Calculated properties

Calculations on the (110) surface of PdSn4 (Ccce) (11.2 Å film) with PBEsol yield a workfunction of 4.1 eV.
Calculations on the (100) face of MnP-type CrAs (8.4 Å thick film) with PBEsol (remark: doubtful: the cells may differ in a second way, such as a distortion that only some of them made, so their differences needn't come from the stated change) yield a workfunction of 5.1 eV.